Q: What does r2SCAN on r2SCAN+rVV10 geometries give for the reaction Si-CH3 + H2O → Si-OH + CH4 of one molecule with one Si-CH3 bond in organosilicate glass (SiCOH) with one methyl group to each Si (modelled as Si22C22O33H66) (at one 1.84 Å bond picked for a low transition state, with the attacked Si bonded to 3 O and 1 C, and the leaving C to 3 H and 1 Si at angles of 111°, 111° and 112° to the bond) (remark: not checked against measurements; the glass is a bond-switching model)?
A: The energy of the molecule beside the bond before it reacts (relative to the free gas and the empty glass) is -0.27 eV.